Simulation summary

Calculations on LaNi4As2 in R-3m with r2SCAN yield an unsigned quadrupole coupling constant (QCC) of As of 41.8 MHz and a highest NQR transition frequency for As of 20.9 MHz. With r2SCAN, we obtain for Hf2Pd9Zn in P4/mmm an interband imaginary permittivity ε″ at 0.5 eV of 27, an interband imaginary permittivity ε″ at 0.75 eV of 24, an interband imaginary permittivity ε″ at 1 eV of 11, an interband imaginary permittivity ε″ at 1.25 eV of 10, an interband imaginary permittivity ε″ at 1.5 eV of 15 and an interband imaginary permittivity ε″ at 2 eV of 34.